First-principles data

At the r2SCAN on HSE06 geometries level, Ta on Zr's site in monoclinic ZrO2 in P21/c (charge 0, spin 1/2, about C1 symmetry, nucleus: Zr with 7 O at 2.05 to 2.28 Å, 3.44 Å from the atom with the most spin) (remark: not checked against measurements) shows a ⁹¹Zr nuclear quadrupole coupling constant (NQCC) of -22.6 MHz. According to DD-PBE0 on HSE06 geometries, Si on Hf's site next to interstitial O in HfZrO4 in Pc (polar orthorhombic phase, Hf and Zr in alternate (001) planes, charge -1, spin 1/2, about C1 symmetry, nucleus: Zr with 8 O at 2.13 to 2.45 Å, 2.29 Å from the atom with the most spin) (remark: this charge is never the stable one) has a ⁹¹Zr nuclear quadrupole coupling constant (NQCC) of -34.3 MHz and a spin density integrated over the atom's Voronoi cell of -0.011 electrons.